| Formula | Space group | System | Method | Remark | Result |
|---|---|---|---|---|---|
| MgO | Fm-3m | B on Mg's site next to a vacancy of Mg, charge 0, spin 1/2, about Cs symmetry, nucleus: O with 6 Mg at 2.08 to 2.14 Å, 2.95 Å from the atom with the most spin, mean of 2 alike | r2SCAN on HSE06 geometries | HSE06, which gave the structure, may spread the hole too far; in a test radical the isotropic part was over 25% off the all-electron value | ¹⁷O isotropic hyperfine coupling constant -4.98 MHz; ¹⁷O dipolar hyperfine coupling T (A∥ = a_iso + 2T) -6.90 MHz |
| monoclinic ZrO2 | P2_1/c, No. 14 | pair made of an yttrium-on-zirconium substitution and an oxygen vacancy (Y_Zr–V_O), charge 0, spin 1/2, on the O site with 3 Zr at a mean 2.09 Å, about C1 symmetry, nucleus: O with 4 Zr at 2.09 to 2.27 Å, 4.99 Å from the atom with the most spin | DD-PBE0 on HSE06 geometries | - | ¹⁷O isotropic hyperfine coupling constant -6.42 MHz; ¹⁷O dipolar hyperfine coupling T (A∥ = a_iso + 2T) -1.38 MHz; electric quadrupole interaction constant eQV_zz/h of O-17 -0.72 MHz; site spin magnetisation (Voronoi-cell integration) 0.009 electrons |
| alpha-Al2O3 | - | pair made of a zinc-on-aluminum substitution and a hydrogen interstitial (Zn_Al–H_i), charge +1, spin 1/2, about C1 symmetry, nucleus: O with 4 Al at 1.88 to 2.04 Å, 2.45 Å from the atom with the most spin | HSE06 | - | ¹⁷O isotropic hyperfine coupling constant -22.8 MHz; ¹⁷O dipolar hyperfine coupling T (A∥ = a_iso + 2T) -28.6 MHz; electric quadrupole interaction constant eQV_zz/h of O-17 -1.23 MHz; EFG asymmetry parameter η 0.87; site spin magnetisation (Voronoi-cell integration) 0.165 electrons; s-projected spin magnetization within the atom's PAW sphere 0.004 electrons |
| monoclinic Ga2O3 | - | pair made of an aluminum-on-gallium substitution and an iron-on-gallium substitution (Al_Ga–Fe_Ga), charge 0, spin 5/2, on the Ga site with 6 O at a mean 2.00 Å and the Ga site with 6 O at a mean 2.00 Å, about C1 symmetry, nucleus: O with 3 Ga at 1.86 to 2.08 Å and 1 Fe at 2.05 Å, 2.05 Å from the atom with the most spin | PBEsol on HSE06 geometries | - | ¹⁷O isotropic hyperfine coupling constant -10.0 MHz; ¹⁷O dipolar hyperfine coupling T (A∥ = a_iso + 2T) -2.95 MHz; electric quadrupole interaction constant eQV_zz/h of O-17 -2.66 MHz; site spin magnetisation (Voronoi-cell integration) 0.104 electrons |
| rutile TiO2 | P4_2/mnm, No. 136 | pair made of a magnesium-on-titanium substitution and a hydrogen interstitial (Mg_Ti–H_i), charge 0, spin 1/2, about C1 symmetry, nucleus: O with 3 Ti at 1.93 to 1.98 Å, 2.69 Å from the atom with the most spin | r2SCAN on HSE06 geometries | this charge is never the stable one; in a test radical the isotropic part was over 25% off the all-electron value | ¹⁷O isotropic hyperfine coupling constant -5.46 MHz; ¹⁷O dipolar hyperfine coupling T (A∥ = a_iso + 2T) -5.27 MHz |
| rutile SnO2 | P42/mnm | Al on Sn's site next to N on O's site, charge -1, spin 1/2, about C2v symmetry, nucleus: O with 3 Sn at 2.04 to 2.09 Å, 2.74 Å from the atom with the most spin | r2SCAN on HSE06 geometries | in a test radical the isotropic part was over 25% off the all-electron value | ¹⁷O isotropic hyperfine coupling constant 7.47 MHz; ¹⁷O dipolar hyperfine coupling T (A∥ = a_iso + 2T) -1.27 MHz |
| HfO2 | Pca2_1, No. 29 | pair made of an yttrium-on-hafnium substitution and an oxygen vacancy (Y_Hf–V_O), charge 0, spin 1/2, on the O site with 3 Hf at a mean 2.10 Å, about C1 symmetry, nucleus: O with 4 Hf at 2.09 to 2.33 Å, 2.2 Å from the atom with the most spin | PBEsol on HSE06 geometries | the electron may be partly the host's own | ¹⁷O isotropic hyperfine coupling constant -13.4 MHz; ¹⁷O dipolar hyperfine coupling T (A∥ = a_iso + 2T) -4.45 MHz; site spin magnetisation (Voronoi-cell integration) 0.071 electrons |
| wurtzite ZnO | P6_3mc, No. 186 | palladium-on-zinc substitution (Pd_Zn), charge -1, spin 1/2, about Cs symmetry, nucleus: O with 3 Zn at 1.90 to 1.91 Å, 2.61 Å from the atom with the most spin | r2SCAN on HSE06 geometries | in a test radical the isotropic part was over 25% off the all-electron value | ¹⁷O isotropic hyperfine coupling constant -0.56 MHz; ¹⁷O dipolar hyperfine coupling T (A∥ = a_iso + 2T) -1.60 MHz |